Calculated properties

## zeta′-SnAu₅ in R32, #155, Al_Sn defect, on 1 of 4 sublattice sites
DFT-PBE results
remark: doubtful
electronic DOS in a window of about ±0.4 eV centered on the Fermi energy: 0.281 states/eV per atom

## trigonal Al₂VTi₃C₂ in P3m1, #156, N_C defect (next to 3 Ti and 3 V), N doping level: 25%
DFT-PBEsol results
electronic DOS in a window of about ±0.4 eV centered on the Fermi energy: 0.464 states/eV per atom